DFT results

Compound & Case & Functional & Remark & Mean length of the stretching bonds [Å] \\
\hline
(001) face of silicon (2×1 structure, rest of the surface covered with H) & band of the symmetric Ge-H stretch of GeH3 bonded to Ge (one mode per cell) at the reacting site before the step GeH3* → GeH* + H2(g) (at the two atoms of one dimer (Ge-GeH3 and Ge-H)), cell area 2.4 nm² & DFT (PBEsol) & - & 1.536 \\
(101)-oriented alpha-cristobalite SiO$_{2}$ with 4.9 Q3 Si-OH surface sites per nm² & band of the Si-O stretch of OH bonded to Hf and Si (mixed with the motion of the slab's own bonds; one mode per cell) at the reacting site after the step O-H* + HfBr4 → O-HfBr3* + HBr, cell area 1.6 nm² & rev-vdW-DF2 & the product may have lower forms & 1.689 \\